First-principles data

A freestanding (010) thin film (t = 1.24 nm) of TiSi₂ (titanium disilicide) in Fddd (shortest axis: a, longest axis: c, atomic layers: 18, termination: Si on both faces (cut 0.72 Å above the next Ti layer), top-face adsorbate: ordered O, coverage: 4.9 atoms/nm²) was studied in r²SCAN (remark: not checked against measurements), where its [E(slab + n O) − E(slab) − (n/2) E(O₂)]/n without ZPE equals -4.13 eV.
Within PBEsol on rescaled r2SCAN geometries, a free-standing 1.09 nm thick (112) film of NbP in I41md (10 atomic layers, unlike faces with the top one Nb-terminated, with 3.4 O atoms/nm² adsorbed in an ordered layer on the top face) (remark: not checked against measurements) is found to have a [E(slab + n O) − E(slab) − (n/2) E(O₂)]/n without ZPE of -4.15 eV.
Within PBEsol on rescaled r2SCAN geometries, a free-standing 0.65 nm thick (11-20) film of MoP in P-6m2 (4 atomic layers, with 5.6 O atoms/nm² adsorbed in an ordered layer on the top face) (remark: not checked against measurements) is found to have a [E(slab + n O) − E(slab) − (n/2) E(O₂)]/n without ZPE of -3.29 eV.